Calculated properties

(0001)-oriented β-Si$_3$N$_4$ covered by OH and NH species at respective areal densities of 6.0 and 6.0 per nm², etch step (*N)SiF3 + HF(g) + H2O(g) → *NH + H2O(g) + SiF4(g) (HF breaking the last Si-N back bond, with H2O as the proton's relay; once the site has reacted with 2 HF), 1.50 nm² surface cell by r²SCAN+rVV10 (remark: the surface is metastable, as it has a lower form) → new N-H bond length in the product 1.02 Å
clean (10$\bar{1}$0) facet of AlN, etch step *NH + HBr(g) → Br (on 1 Al) + *NH-H (HBr splitting its H-Br bond; once the site has reacted with 1 HBr), 0.93 nm² surface cell by r²SCAN+rVV10 → new N-H bond length in the product 1.03 Å